[DFT-r2SCAN] AlB2-type TiB2 (P6/mmm): formation energy per atom = -1.11 eV atom⁻¹; vs experiment: formation enthalpy -71 kcal/mol, or -1.03 eV/atom (C32, hexagonal)
[DFT-HSE06] molybdenum tungsten silicide Mo3W3Si2 (R32), 1 + 1 superlattice: formation energy per atom = -0.20 eV atom⁻¹